C1 Hf1 Te1 Zr1 (P-3m1, no. 164)
functional: r2SCAN meta-GGA
CIE 1976 lightness: 72
CIE 1976 a* coordinate: 4
b* value: 9
metric chroma C*<sub>ab</sub>: 10

Ti2 V1 Zr1 (P4/mmm, no. 123)
functional: r2SCAN meta-GGA
bulk modulus: 106 GPa

La4 O12 Ti3 (R-3, no. 148)
functional: r2SCAN meta-GGA
effective mass of electrons: 3.40 m0

Cu3 O12 Ru4 (Im-3, no. 204)
functional: r2SCAN meta-GGA
bulk modulus: 241 GPa